Computed values

HISS gives defect complex of an oxygen vacancy and an added hydrogen atom near the a-HfO2/a-InGaZnO4 heterointerface (within non-crystalline InGaZnO4, 0.8 Å from interface no. 1) (remark: one site in one model; one charge is only metastable; the passivant doesn't stay bonded at the defect; includes a wider rearrangement of the stack; the same calculation in HSE06 missed its lab check) a transition level above valence band of amorphous InGaZnO4 (+3/+2) of 6.19 eV.